formula & space group & case & method & result \\
\hline
Al$_{6}$CuTi & P4/mmm & - & PET-OMAD-S (machine-learned potential) & elastic stiffness constant C$_{44}$ 11.13 GPa; isotropic Poisson ratio (VRH) 0.358 \\
IrPS & P2$_{1}$3 & uniaxial [001] strain of +2.4% & r2SCAN & mean atomic volume 15.4 A^3/atom \\